{"compound": "Pd3AuBi8", "space_group": "R-3", "method": "r²SCAN+rVV10", "mean interband ε2 from 800 to 2500 nm": 61}
{"compound": "orthorhombic Pd₂Si", "space_group": "Pnma", "method": "r2SCAN meta-GGA", "mean interband ε2 from 800 to 2500 nm": 22}
{"compound": "Ca3LaAu4", "space_group": "Im-3m", "method": "r2SCAN meta-GGA", "mean interband ε2 from 800 to 2500 nm": 18}
{"compound": "hexagonal AsLaNi", "space_group": "P-6m2", "method": "r2SCAN meta-GGA", "mean interband ε2 from 800 to 2500 nm": 17}
{"compound": "Zn2InSb2", "space_group": "I4/mmm", "method": "r²SCAN+rVV10", "mean interband ε2 from 800 to 2500 nm": 21}
{"compound": "RuIrGe2", "space_group": "Pmc21", "method": "r2SCAN meta-GGA", "mean interband ε2 from 800 to 2500 nm": 17}
{"compound": "orthorhombic Au₅Zn₆", "space_group": "Immm", "method": "r2SCAN meta-GGA", "mean interband ε2 from 800 to 2500 nm": 49}
{"compound": "orthorhombic MgZn₅Zr₆", "space_group": "Immm", "method": "r2SCAN meta-GGA", "mean interband ε2 from 800 to 2500 nm": 32}
{"compound": "tetragonal CrRhV", "space_group": "P4/nmm", "method": "r2SCAN meta-GGA", "mean interband ε2 from 800 to 2500 nm": 46}
{"compound": "Pt5Au", "space_group": "P4/mmm", "method": "r2SCAN meta-GGA", "mean interband ε2 from 800 to 2500 nm": 61}
{"compound": "tetragonal Co₂Hf₃Ru", "space_group": "P4/mmm", "method": "r2SCAN meta-GGA", "mean interband ε2 from 800 to 2500 nm": 21}
{"compound": "Sc6MgRu5", "space_group": "Immm", "method": "r2SCAN meta-GGA", "mean interband ε2 from 800 to 2500 nm": 36}